Simulation summary

Calculations on an In atom (neighbours O at 2.07, 2.11, 2.22, 2.22 and 2.29 Å; nearest metal Ga at 2.79 Å; 5.17 Å from the defect) at an O vacancy (charge +1; the missing O was bonded to 1 In, 1 Ga and 1 Zn; nearest metals Ga at 1.6 Å, Zn at 2.4 Å, In at 3.3 Å, Zn at 3.3 Å and Zn at 3.4 Å) in low-density a-InGaZnO$_4$ model with ρ = 5.24 g·cm⁻³ with LAK on r2SCAN geometries (remark: a learned potential made the glass; this form is never the stable one in HSE06) yield an atomic s spin population ρ$_s$ in the PAW sphere of 0.002 electrons, a p component of the local spin magnetization in the PAW sphere of 0.001 electrons and a d component of the site-projected spin magnetisation (PAW sphere) of 0.000 electrons.